First-principles data

Compound & Case & Functional & Remark & Shortest bond length W-W [Å] & Longest bond length W-W [Å] & Shortest bond length W-C (to the adsorbate) [Å] & Longest bond length W-C (to the adsorbate) [Å] \\
\hline
adsorbate-free W(110) & surface W atom (bonded to 10 W, and to 2 C of the adsorbate; 0.1 Å above the adsorbate-free surface's top heavy atom; one of 2 alike) beside the adsorbed product of the step RuCp2 → Ru(C5H5)* + C5H5*, θ = 0.88 nm⁻² & r²SCAN+rVV10 & the product may have lower forms & 2.72 & 3.21 & 2.14 & 2.51 \\